| compound | symmetry | system | method | volume [Å³ per atom] |
|---|---|---|---|---|
| Y8ON | P-1, No. 2 | superlattice with 2/2 periodicity | DFT-r2SCAN | 30 |